Computed values

When the Mn-Fe-Pt compound MnFe8Pt3 [Pmmm] is calculated with PBEsol+DMFT (remark: not the ground state), the theoretical band gap is 0.00 eV.